Simulation summary

compound; space group; system; method; remark; E_form [eV per atom]
LiLuNiGe; F-43m; -; PBEsol; -; -0.60
Ba4GeTeIBr; Imma; Imma order with 50% unlike pairs; HSE06; -; -1.62
In6Se5; C2/m, monoclinic; -; AM05; doubtful: it includes the strain energy of another functional's geometry; -0.34
ZrVN2; P3m1; -; PBEsol; -; -1.50
Ba2TiSnO6; Pmm2, orthorhombic; -; MACE-MPA-0+D3(BJ) (machine-learned potential); -; -2.88
Co4NiAl5; P4/mmm; -; PET-OMat-S (machine-learned potential); -; -0.61
Ca2PdH4; I4/mmm, tetragonal; -; RPA@r²SCAN; -; -0.58
Zr2WSi2; P4/mbm, tetragonal; -; PBEsol; -; -0.81